With GGA-PBEsol, we obtain for Al4Ho5 (P6_3/mcm, hexagonal) a f-electron excitation energy to the unoccupied bands in the Hubbard-I approximation of 4.8 eV.
Calculations on Sn4ZnPr2 (Pnma, orthorhombic) with GGA-PBEsol yield a f-electron excitation energy to the unoccupied bands in the Hubbard-I approximation of 4.2 eV.